Formula & Case & Theory & Remark & Result \\
\hline
glassy Ga₂O₃ & O atom (bonded to 3 Ga; 3.34 Å from the defect) at interstitial H (charge -1; as a hydroxyl; nearest metals Ga at 2.5 Å, Ga at 2.5 Å, Ga at 2.8 Å, Ga at 2.9 Å and Ga at 3.1 Å) & r²SCAN & such values missed their lab check; a learned potential made the glass; metals trap two of the electrons & ¹⁷O QCC (C_Q) 5.55 MHz; EFG asymmetry parameter η 0.22 \\
amorphous In-Ga oxide (In:Ga = 1:2) & O atom (bonded to 1 In and 2 Ga; 3.40 Å from the defect) at an O vacancy (charge +2; the missing O was bonded to 1 In and 2 Ga; nearest metals In at 2.4 Å, Ga at 2.5 Å, Ga at 2.6 Å, Ga at 2.8 Å and Ga at 3.2 Å) & LAK on r2SCAN geometries & such values missed their lab check; a learned potential made the glass; includes a lasting rearrangement of the glass & ¹⁷O QCC (C_Q) 2.16 MHz \\
non-crystalline In-Ga oxide of metal composition In:Ga = 1:5 & O atom (bonded to 3 Ga; 3.05 Å from the defect) at an O vacancy holding one H (charge +1; as H on metal; the missing O was bonded to 3 Ga; nearest metals Ga at 1.5 Å, Ga at 1.9 Å, Ga at 3.4 Å, Ga at 3.6 Å and Ga at 3.6 Å) & HSE06 on r2SCAN geometries & such values missed their lab check; a learned potential made the glass; includes a lasting rearrangement of the glass & ¹⁷O QCC (C_Q) 6.12 MHz \\
a-InGaZnO (In:Ga:Zn = 1:2:1) & O atom (bonded to 3 Ga; 2.36 Å from the defect) at an O vacancy with two H 2.2 and 4.7 Å away (charge +2; as one H on metal and a hydroxyl; the missing O was bonded to 2 In, 1 Ga and 1 Zn; the metals nearest to the vacant site are Zn at 2.0 Å, Ga at 2.1 Å, In at 2.5 Å, In at 2.9 Å and Ga at 3.2 Å) & r²SCAN & such values missed their lab check; a learned potential made the glass & ¹⁷O QCC (C_Q) 5.51 MHz; EFG asymmetry parameter η 0.42 \\